First-principles data

one added water molecule (whole or as two hydroxyls) in amorphous In-Ga oxide (In:Ga = 1:2), at a site beside a void where it rests at charge 0 as two hydroxyls, with O bonded to Ga at 1.85 Å, Ga at 2.02 Å, and O bonded to Ga at 1.84 Å, Ga at 1.87 Å by r²SCAN (remark: a learned potential made the glass; not checked against measurements, and a related check on crystals missed; one site in one model) => energy of two hydroxyls relative to the intact molecule -1.35 eV
diamond-cubic germanium (Fd$\bar{3}$m), P–O defect pair (P$_{Ge}$–O$_{i}$), at the experimental lattice parameters, charge state +1 by r²SCAN (remark: such values missed their lab check; one k-point can split like atoms by about 0.3 eV) => Ge 2p BE shift vs. defect-free bulk in the initial-state approximation (single atom 4.4 Å from the defect centre, higher-valued of 2 environments at this distance) 0.20 eV, initial-state chemical shift of the germanium 2p binding energy for one atom 4.5 Å from the centre of the defect, referenced to the perfect lattice 0.22 eV
ferroelectric Pca2_1 Hf$_{0.5}$Zr$_{0.5}$O$_{2}$(001) film sandwiched between Mo(110) electrodes under short-circuit conditions, 8 cation planes thick, ordered alloy, at -1% biaxial strain, bcc Mo strained to fit the film, abrupt single-domain model, polarization counted from cubic fluorite, planes counted from the interface that the polarization points away from by r2SCAN+rVV10 (remark: not checked against measurements) => average cation Bader charge in cation layer 1 2.47 e, average cation Bader charge in cation layer 2 2.67 e, average cation Bader charge in cation layer 3 2.67 e, average cation Bader charge in cation layer 4 2.67 e, average cation Bader charge in cation layer 5 2.67 e, average cation Bader charge in cation layer 6 2.67 e
reaction Al(CH3CH(CH2)CH3)2(CH2CHCH2)* → Al(CH3CH(CH2)CH3)(CH2CHCH2)* + CH3CH(CH2)CH3* on Al/Co-terminated CoAl(110) by rev-vdW-DF2 => aluminum-carbon distance in the activated complex (bond being broken) 2.68 angstrom, transition-state imaginary-mode wavenumber with immobile slab atoms, sign dropped 151 cm^-1, net Bader charge on the adsorbate in the activated complex -0.33 e, E$_{ZPE}$(TS) − E$_{ZPE}$(IS) 0.00 eV
clean Al(111) surface after uptake of 1.2 O atoms/nm², reaction H2O(g) → O(surface) + H2(g), surface area of 0.83 nm² per cell by r2SCAN+rVV10 (remark: this method missed its lab check) => mean ΔE$_{rxn}$ from zero up to this coverage -2.08 eV
a-InGaZnO$_{4}$ at a low density of 5.53 g/cm³, In atom (bonded to 5 O; 3.28 Å from the defect) at interstitial H (charge -1; as a hydroxyl; nearest metals In at 2.6 Å, Ga at 2.6 Å, Ga at 3.1 Å, In at 3.3 Å and Ga at 3.4 Å) by r²SCAN (remark: such values missed their lab check, which had only other elements; a learned potential made the glass; metals trap two of the electrons, and in HSE06 such forms are almost never as stable as charge +1) => QCC C_Q for In-115 327 MHz, electric field gradient asymmetry parameter 0.37
intermediate in the aqueous cleavage of the Si-H bond of Si(SiH3)(NH2)(OH)-H (a cluster model of silicon with nitrogen) by OH⁻, 3 further explicit waters, etchant at 1 mol/L, associative path; at this point: adduct by B3LYP-D4/C-PCM => Si-H bond distance (bond to the leaving group) 1.493 angstrom
EI fragmentation TeO(OH)$_{2}$ + e⁻ → [OH]⁺ + TeO(OH) + 2e⁻ (gas phase) by r2SCAN-D4//ωB97X-D3(BJ) (remark: not checked against measurements) => thermochemical reaction threshold ΔE(0 K) 16.06 eV